1. Ca4AsSbO (I4mm): DFT-PBE (remark: doubtful) average electronic part of the relative permittivity 9.066, static refractive index n(0) averaged over directions 3.011
2. Si8Ti3Zr (Amm2), neutral Si vacancy defect (Vac_Si) (next to 4 Si and 4 Ti), 36 atoms/cell: DFT-PBEsol electronic DOS in a window of about ±0.4 eV centered on the Fermi energy 0.302 states/eV per atom
3. GaHfRh (P-62m): DFT-PBE mean atomic volume 16.9 Å³ per atom
4. LiZn3 (P63/mmc), neutral Zn on the Li site (Zn_Li), 24 atoms/cell: DFT-PBEsol (remark: doubtful) electronic DOS in a window of about ±0.4 eV centered on the Fermi energy 0.204 states/eV per atom
5. C54 Si2Ti (Fddd), neutral Si vacancy defect (Vac_Si), 36 atoms/cell: DFT-PBEsol average outward displacement of the defect's nearest neighbors -0.024 Å, largest atomic shift in the host crystal 0.103 Å
6. β-Ge3N4, (0001) facet, 6.2 Å slab: DFT-PBE (remark: doubtful: it includes the strain energy of another functional's geometry) surface energy 1.90 J/m2
7. zinc-blende AsIn, neutral As on the In site (As_In), 32 atoms/cell: DFT-PBE average outward displacement of the defect's nearest neighbors -0.030 Å, largest atomic shift in the host crystal 0.030 Å
8. In6SSe5 (Cm): SevenNet-l3i5+D3(BJ) (machine-learned potential) mean atomic volume 25.7 Å³ per atom